First-principles data

Formula & Space group & Functional & Volume [Å³ per atom] \\
\hline
trigonal CoAu2AgIn & P3m1 & PET-OMat-S (machine-learned potential) & 19 \\
tetragonal SnGe4C & I-4m2 & PET-OMAD-S (machine-learned potential) & 20 \\
rhombohedral Mg5In & R32 & PET-OMat-S (machine-learned potential) & 23 \\
monoclinic Ag2Cu3In & Cm & GGA-PBEsol & 15 \\
monoclinic Sr2AgPdNi4Au4 & C2 & r²SCAN & 18 \\
cubic La2IrPd & Fm-3m & GGA-PBEsol & 23 \\
Cu2CdGeSe2Te2 & P1 & GGA-PBEsol & 25 \\
tetragonal AgIn4 & I4/m & PET-OMat-S (machine-learned potential) & 25 \\